{"formula": "UAu₂Ge₂", "sg": "#139", "xc": "GGA-PBEsol", "remark": "not the ground state", "density of states within about 0.2 eV of the Fermi level [states/eV per atom]": 1.666, "spin polarisation near the Fermi level [%]": 80.61, "largest spin moment on one atom [μB]": 2.374}
{"formula": "NbTi₂Si₂C₅", "sg": "#156", "xc": "MACE-MPA-0 (machine-learned potential)", "bulk modulus [GPa]": 150}
{"formula": "MoFe2Pt3", "sg": "P4/mmm", "xc": "OFR2", "net magnetic moment [μB/atom]": 1.12}
{"formula": "Mn₃Se₄", "sg": "#176", "xc": "r²SCAN", "net magnetic moment [μB/atom]": 1.54}
{"formula": "Sr₂Ca₂Sn₃GeN₄", "sg": "#6", "xc": "HISS", "density of states within about 0.4 eV of the Fermi level [states/eV per atom]": 0.137}
{"formula": "VRh₂", "sg": "#139", "case": "at the lattice parameters of CrRh₂", "xc": "HSE", "elastic Debye temperature [K]": 458.1}
{"formula": "SrCu", "sg": "#221", "xc": "GGA-PBEsol", "bulk modulus [GPa]": 34}
{"formula": "K₄WO₅", "sg": "#79", "case": "under biaxial strain of +1% in the (110) plane", "xc": "Hartree-Fock", "volume [Å³/atom]": 19.1}
{"formula": "ordered Sn₀.₃₁₂₅Ge₀.₆₂₅Si₀.₀₆₂₅", "sg": "#156", "xc": "r²SCAN", "calculated band gap [eV]": 0.00}
{"formula": "KLiCrO₄", "sg": "#82", "xc": "r²SCAN", "remark": "doubtful", "hole mass (harmonic mean over directions) [m_e]": 5.655}
{"formula": "MoRu₄Cu", "sg": "#97", "xc": "PET-OMat-S (machine-learned potential)", "formation energy [eV/atom]": 0.45}
{"formula": "FeRh₄CuGa₂", "sg": "#123", "xc": "PET-OMat-S (machine-learned potential)", "bulk modulus [GPa]": 189}
{"formula": "Sc₃GaAl₃N₇", "sg": "#160", "case": "-1% uniaxial deformation along [1-100]", "xc": "GGA-PBEsol", "volume [Å³/atom]": 9.7}
{"formula": "Sn₄C₂TeSe", "sg": "#187", "xc": "r²SCAN+rVV10", "density of states within about 0.2 eV of the Fermi level [states/eV per atom]": 0.387}
{"formula": "HfTiCu", "sg": "P4/nmm", "case": "-1.5% biaxial strain in the (110) plane", "xc": "OFR2", "calculated band gap [eV]": 0.00}
{"formula": "Hf2Zr2RuRh3", "sg": "P1", "xc": "HSE", "calculated band gap [eV]": 0.00}